| Formula | Space group | Method | Remark | Enthalpy of mixing ΔH$_{mix}$ from the Pmmn end members RuB$_{2}$ and RuC$_{2}$ [meV atom⁻¹] |
|---|---|---|---|---|
| Ru$_{2}$BC$_{3}$ | Fmm2, no. 42 | GGA-PBEsol | doubtful: the cell and its end members may not have kept one structure | 86.29 |